First-principles data

Within hybrid DFT (HSE06), BiAs3Se6 in P21/m is found to have a calculated min. direct gap of 1.239 eV.

Within DFT (r2SCAN), orthorhombic MnFePt2Ni4 in Pmm2 is found to have a DOS within ~0.4 eV of EF of 0.497 states/eV per atom, a spin polarization near EF of -35.38 % and a maximum spin magnetic moment on a single atom of 3.912 μ_B.

monoclinic HfTa6Mo2 in C2/m was studied in PET-OMAD-S (machine-learned potential), where its V/N equals 17 Å3/atom.

Within DFT-PBEsol, Ga incorporated on the Ge sublattice (site 3 of 3) in triclinic K2Cu3Ge5O14 in P-1 (substitution level 1/5) is found to have a substitution energy E_sub of 0.2 eV.

tetragonal Ba2Zn2AsSbF2 in P4mm was studied in WC, where its calculated ε(lowest unoccupied) − ε(highest occupied) equals 0.000 eV.

the monoclinic Pt5B2 (001) surface in C2/c (11.4-Å-thick slab) was studied in r²SCAN+SOC, where its work function Φ equals 5.5 eV.

Within DFT (r2SCAN), the orthorhombic MgHN (110) surface in Ama2 (8.8-Å-thick slab) is found to have a VBM depth below vacuum of 4.7 eV.

Fe2SSe in P4mm was studied in PBEsol+DMFT, where its highest long-lived on-site d-electron moment in the paramagnetic (PM) phase equals 0.347 μ_B, its highest instantaneous on-site magnetic moment of the d electrons equals 1.840 μ_B and its QP mass enhancement equals 1.551.

P incorporated on the Se sublattice (site 5 of 5) in monoclinic Hf4ZrS5Se5 in Cm (substitution level 1/10) was studied in rVV10, where its substitution energy E_sub equals 1.9 eV.

Within MACE-MPA-0 (machine-learned potential), Ta incorporated on the Mo sublattice in trigonal TiNbMo in P3m1 (substitution level 1/9) is found to have a substitution energy E_sub of 0.4 eV.

tetragonal BaZnTiSe4 in P4/nbm was studied in r²SCAN+D3(BJ), where its V/N equals 29 Å3/atom.

the rhombohedral Ca2BiSb (11-20) surface in R3m (4.9-Å-thick slab) was studied in r²SCAN+SOC, where its VBM depth below vacuum equals 3.8 eV.

Within MS0, the (010) surface of In2Te in Cmcm (12.9 Å film) (remark: doubtful: it includes the strain energy of another functional's geometry) is found to have a surface energy σ of 0.3 J/m².

Within DFT (r2SCAN), a neutral missing Nb atom (site 5 of 5) in tetragonal Nb14WFe in P4/mmm (32-site supercell, all Δμ = 0 relative to the elemental phases) is found to have an E_f of 2.5 eV.

the tetragonal Pd4NiIn5 (110) surface in P4/mmm (4.5-Å-thick slab) was studied in r²SCAN+rVV10, where its surface energy σ equals 1.2 J/m².

A 2D sheet of monoclinic Hf2SnSe5Te in Cm (1-layer-thick film) was studied in HSE06+D3 (remark: doubtful), where its VBM depth below vacuum equals 5.8 eV.